Calculated properties

We ran PBE on the (11-20) surface of GaInAsSb [R3m] (4.4 Å film) and found that its E_vac − E_VBM is 5.04 eV. We ran LDA on the (100) LiSbF2Br2 surface [Pmn2_1] (t_film = 7.8 Å) and found that its E_vac − E_VBM is 6.91 eV. When the (100) Sr2ZrTiO6 surface [I4/m] (t_film = 11.2 Å) is calculated with PBE, the E_vac − E_VBM is 6.22 eV. We ran PBEsol on the (11-20) calcium zirconate surface [P3m1] (t_film = 7.1 Å) and found that its E_vac − E_VBM is 4.53 eV. We ran HSE03 on the (010) surface of ScTaO4 [C2/c] (16.2 Å film) and found that its E_vac − E_VBM is 7.51 eV. When the (010) Ge2STe surface [Cm] (t_film = 4.0 Å) is calculated with HSE06@PBE, the E_vac − E_VBM is 5.39 eV. When the (11-20) InGaAlAs3 surface [P3m1] (t_film = 8.1 Å) is calculated with LDA, the E_vac − E_VBM is 5.29 eV. When a two-dimensional (2D) nanosheet of CdMnCl4 [C2/m] (1 ML) is calculated with rev-vdW-DF2, the E_vac − E_VBM is 6.56 eV.